DFT results

1. Ba2TiTaS6 [P-3m1], element: Ti: r2SCAN+rVV10 with spin-orbit coupling main component V_zz of the titanium EFG tensor -5.19 10²¹ V/m², field-gradient asymmetry (V_xx − V_yy)/V_zz at the Ti nucleus 0.00, quadrupolar coupling constant C_Q for ⁴⁹Ti 31.02 MHz, frequency of ⁴⁹Ti's highest NQR line 6.65 MHz